Simulation summary

Compound; Case; Theory; Remark; Initial-state Cd 3d binding-energy shift from the perfect crystal (mean over 3 atoms 3.5 Å from the defect's centre) [eV]; Initial-state Te 3d binding-energy shift from the perfect crystal (mean over 3 atoms 3.5 Å from the defect's centre) [eV]; Initial-state Cd 3d binding-energy shift from the perfect crystal (mean over 6 atoms 4.8 Å from the defect's centre) [eV]; Initial-state Te 3d binding-energy shift from the perfect crystal (mean over 3 atoms 5.6 Å from the defect's centre) [eV]; Initial-state Cd 3d binding-energy shift from the perfect crystal (mean over 3 atoms 5.9 Å from the defect's centre) [eV]
sphalerite-type CdTe; cadmium vacancy defect next to a chlorine substitutional on tellurium, defect charge of -1; DFT (r2SCAN); such values missed their lab check, which had only other elements; -0.06; -0.75; -0.39; -0.10; -0.42